DFT results

formula; space group; system; functional; result; experiment
rutile-type silica; -; (110) slab, 14.8 Å thick film; PBE; valence band maximum below the vacuum level 7.87 eV; SiO2 (amorphous): ionisation energy = 9.4 eV
YScAlN3; P3m1, #156; (11-20) slab, 6.3 Å thick film; PBE; valence band maximum below the vacuum level 3.30 eV; -
InTaO4 (indium tantalate); Cmcm, #63; -; PBEsol; "mass density 6.738 g/cm³; mean nearest-neighbour distance 1.885 angstrom; cell parameter a 5.994 angstrom; unit-cell edge length b 8.854 angstrom; unit cell dimension c 6.683 angstrom; mean Ta–neighbor distance (4 nearest neighbors) 1.851 angstrom"; -
ScAl7N8; Cm, #8; -; PBE0; "calculated largest energy gap near the Fermi level 6.045 eV; calculated ε(lowest unoccupied) − ε(highest occupied) 6.045 eV"; -